When Al substituting for Fe in MnFePt2Ni4 (C2/m) (1 in 4) is calculated with PBEsol (remark: doubtful: it relaxed to a cell whose proportions differ from the given one's by over 8%), the near-Fermi-level density of states (DOS, window half-width ≈ 0.4 eV) is 1.312 states/eV per atom, the spin polarization P close to the Fermi level is -23.72 %, the total spin magnetic moment of the cell is 31.26 μB and the maximum local spin moment is 3.172 μB.
We ran HSE06 on SnGe₂Te₃ (P3m1) and found that its computed width of the largest electronic gap close to E_F is 0.636 eV and its computed E_LUMO − E_HOMO is 0.636 eV.
We ran HSE06 on a (001)-oriented surface of monoclinic EuI₂ (7.7 Å film) and found that its VBM depth below vacuum is 5.55 eV.
When La₃Ir₇Pt₂ intermetallic (C2/m) is calculated with optB88-vdW, the near-Fermi-level density of states (DOS, window half-width ≈ 0.4 eV) is 0.804 states/eV per atom.
When a neutral Ir vacancy in TaMoIr2Co4 (Amm2) (32-atom cell, from the pure elements) is calculated with LDA (remark: doubtful: it includes the strain energy of another functional's geometry), the formation enthalpy is 3.79 eV.
When HgMoIr₂ intermetallic (P4/mmm) is calculated with HSE06, the mean atomic volume is 15.7 Å³ per atom.
When Sr₂NiH₅ (strontium nickel hydride) (I4mm) is calculated with MACE-MPA-0 (machine-learned potential), the lowest zone-centre optic mode frequency (negative when imaginary) is 125.7 1/cm.
When a neutral missing strontium atom (v_Sr) in SnSrS₂F (P4/nmm) (40-atom cell) is calculated with HSE06 (remark: doubtful), the near-Fermi-level density of states (DOS, window half-width ≈ 0.4 eV) is 0.177 states/eV per atom.